Q: What does optB88-vdW give for Al4 As4 Ga1 Sb1(11-20) (space group R3m, #160) (8.3 Å film)?
A: The ionization energy is 5.17 eV.